bare MgO(100) slab, one impact of a neutral 50 eV Ar atom, incident along the normal, on a line that passes 1.09 Å from O at the top and 1.11 Å from Mg at the top, slab at 0 K | r²SCAN molecular dynamics (remark: one trajectory, not a mean) | greatest depth of the Ar (below the host's highest atom, negative above it) 1.10 Å | closest approach of the projectile to any Mg atom 1.52 Å | closest approach of the projectile to any O atom 1.60 Å